formula, system, functional, remark, result
clean GaSb(110) slab, "etch step (*Sb)2(*SbF)GaF → the surface without it + GaF(g) (GaF leaving; once the site has reacted with 1 F2), 1.58 nm² supercell", RPBE//r²SCAN+rVV10, not checked against measurements, ΔE_r for forming the separated products 0.85 eV; product desorption energy 0.37 eV
bare hexagonal La2O3(0001), "etch step *OH + *OH → *O + H2O(g) (H2O forming from OH and a neighbouring OH; once the site has reacted with 2 HCl), 1.20 nm² cell", HSE06-D3(BJ)//r²SCAN+rVV10, not checked against measurements; other bonds change too; the initial surface may have a lower form, net energy change of the reaction ending in isolated products 1.41 eV; ΔE_rxn to the adsorbed (pre-desorption) products 0.68 eV
β-Si3N4(0001) with 6.0 NH2 and 6.0 NH per nm², "etch step ClF3(g) → ClF2 (near the surface, with no covalent bond to it) + F (held as an anion, near the surface but with no covalent bond to it), with none of the surface's bonds parted (the first reaction of ClF3 near the Si-N back bond (to *NH) of (*N)2(*NH)SiF), 1.50 nm² cell", r²SCAN+rVV10, "not checked against measurements; the gas has taken charge in one state, which semilocal DFT tends to put too low", energy of the product relative to the separated reactants -0.69 eV
B-doped silica glass with B/Si = 4/15 (simulated as Si30B8O72), "reaction Si-O + H2 → Si-H + H-O of one molecule with one Si-O bond, at one 1.63 Å bond picked for a low transition state and for a low product, with the attacked Si bonded to 4 O, and the leaving O to 1 B and 1 Si at an angle of 137° to the bond", rev-vdW-DF2 on r²SCAN+rVV10 geometries, the same calculation in r2SCAN+rVV10 missed its lab check on reaction energies; the glass is a bond-switching model, ΔE_r with respect to the isolated gas molecule and the empty glass host (exothermic if < 0) 0.58 eV
the reaction MoO2(CH3)I* → MoO2I* + CH3* on Mo(111), -, optB88-vdW//rev-vdW-DF2, this method puts whole depositions too far uphill; a pose with a barely broken bond is lower, reaction energy with each species adsorbed separately -0.37 eV
elementary step CF2O* + * → CF2* + O* on Ir(100), -, r²SCAN+rVV10//rev-vdW-DF2, not checked against measurements, reaction energy with each species adsorbed separately -0.29 eV
decomposition of adsorbed AlH(N(CH3)2) to adsorbed Al(N(CH3)2) and an adsorbed hydrogen atom on the Al/Ru-terminated (110) surface of RuAl, -, optB88-vdW//rev-vdW-DF2, this method puts whole depositions too far uphill, reaction energy with each species adsorbed separately 0.13 eV
the reaction CHCHCCH* + O* → CHCCHC* + OH* on Rh(100), -, r²SCAN+rVV10//rev-vdW-DF2, not checked against measurements, reaction energy with each species adsorbed separately 0.06 eV
reaction SiBr* → Br* + Si* on Si-terminated ZrSi2(021) (axes c < a < b), -, RPBE//rev-vdW-DF2, not checked against measurements, reaction energy with each species adsorbed separately -0.21 eV
reaction of CoH* with H* forming Co* and H2* on Co/Si-terminated CoSi2(110), -, optB88-vdW//rev-vdW-DF2, this method puts whole depositions too far uphill, reaction energy with each species adsorbed separately -0.04 eV
reaction Al(Me-amd)(CH3)2* → Al(Me-amd)(CH3)* + CH3* on Al-terminated NiAl(100), "Me-amd: N,N'-dimethylacetamidinate", r²SCAN+rVV10//rev-vdW-DF2, this method puts whole depositions too far uphill, reaction energy with each species adsorbed separately -0.47 eV
otherwise H-terminated Ge(110), "reaction SiCl3* + H* → SiCl2* + HCl(g) (elimination from an adsorbed fragment; the group's Cl leaves with the other site's H) at two bonded surface atoms (Ge-SiCl3 and Ge-H), 1.36 nm² supercell", RPBE//r²SCAN+rVV10, "not checked against measurements; a state with two lone dangling bonds may have a lower, spin-polarized form; other bonds change too", ΔE to the non-interacting products (reaction energy) 1.77 eV; reaction energy with products still adsorbed 1.63 eV; desorption energy of the gaseous product 0.13 eV
surface reaction Si3H8* → SiH3SiHSiH3* + H* on the (111) face of NiSi with mixed Ni–Si termination and 1.9 preadsorbed OCH(CH3)CH2N(CH3)2 per nm², "1.54 nm² cell, dmap: 1-dimethylamino-2-propoxide", r²SCAN+rVV10//rev-vdW-DF2, not checked against measurements; an adsorbed state may be short-lived; it may split as it lands; the layer rearranges into a lower form than its reference; the layer has a lower arrangement that the search missed, reaction energy with each species adsorbed separately -1.48 eV
formation of SiCl* and H* from SiHCl* on the Co/Si-terminated CoSi(100) slab at an initial coverage of 13.7 Si* per nm², supercell area of 1.17 nm², RPBE//rev-vdW-DF2, not checked against measurements; the surface itself rearranges, reaction energy with each species adsorbed separately -0.74 eV
elementary step PtF6* + Zn* → PtF5* + ZnF* on Pt(111), -, rev-vdW-DF2, this method puts whole depositions too far uphill, reaction energy with each species adsorbed separately -1.43 eV
surface-fluorinated monoclinic HfO2(-111) (F coverage: 18.3 atoms/nm²), "ligand transfer F* + B(OCH3)3 → OCH3* + BF(OCH3)2, which hands OCH3 to a top Hf atom (originally bonded to 5 F and 3 O), 1.31 nm² supercell", RPBE//r²SCAN+rVV10, "not checked against measurements; other bonds change too; the product has a lower form; the starting site has a lower form; the surface is metastable, as it has a lower form", reaction energy ΔE = E(separated products) − E(separated reactants) 0.14 eV; product desorption energy -1.29 eV